zinc blende indium monophosphide in No. 216, nearest-neighbor P_In–P_In pair, charge 0, atom: P with 4 P at 2.25 to 2.82 Å, part of the defect | HSE06 ΔSCF on r2SCAN geometries (remark: such values missed their lab check, which had only other elements; one k-point can split like atoms by about 0.3 eV) | P 2p XPS chemical shift relative to the defect-free host: 1.82 eV